| compound | system | theory | remark | infrared band strength per cell for out-of-plane polarisation [km/mol] |
|---|---|---|---|---|
| SiO<sub>2</sub>(101) (α-cristobalite, 4.9 single silanols/nm²) | band of the C-H stretch of CH bonded to two C and Hf (5 modes per cell) at the reacting site before the step O-Hf(C5H5)(NMe2)2* → O-HfH(C5H5)(NMe2)* + MeN=CH2 (earlier: HfCp(NMe2)3 binds at O-H and loses NMe2 as HNMe2), slab model with a cell area of 1.6 nm² | DFT (PBEsol) | not checked against measurements | 9.0 |
| otherwise H-terminated Si(110) | band of the bend of SiH bonded to Si (one mode per cell) at the reacting site after the step Si2H5* → SiH* + SiH4(g) (at two bonded surface atoms (Si-Si2H5 and Si-H)), slab model with a cell area of 1.3 nm² | rev-vdW-DF2 | not checked against measurements; the product may have lower forms | 0.6 |